Calculated properties

crystal; case; theory; remark; result
CoSi₂(111) without adsorbates, its outer trilayer consisting of one Co plane between two Si planes; "surface Co atom (bonded to 7 Si, and to Ru of the adsorbate; 0.7 Å below the adsorbate-free surface's top heavy atom) beside intact adsorbed RuO4, coverage 0.91 per nm²"; r2SCAN on r2SCAN+rVV10 geometries; "partly dissociated, with a bond stretched by over 18%; may be in another magnetic state; at best metastable, as a reacted form is lower; a bond of the surface opens"; "ground-state partial charge on Co from Bader analysis -0.91 e; atoms-in-molecules (AIM) charge on Co with the core vacancy present and its charge counted -0.72 e"
bare Co(0001); "surface Co atom (bonded to 9 Co, and to F of the adsorbate; level with the adsorbate-free surface's top heavy atom; one of 6 alike) beside reacted SF4 (split into F2S (on Co) and 2 × F (on Co)), coverage 1.19 per nm²"; r2SCAN on r2SCAN+rVV10 geometries; other products may be lower; "ground-state partial charge on Co from Bader analysis 0.20 e; atoms-in-molecules (AIM) charge on Co with the core vacancy present and its charge counted 0.06 e; spin magnetic moment localised on the cobalt site in the ground state (GS) 1.95 μ_B; local spin magnetic moment on Co in the core-hole state 0.60 μ_B"